Simulation summary

[DFT (r2SCAN)] MnCo6P4 in P-6m2: magnetic moment = 0.0 μB per atom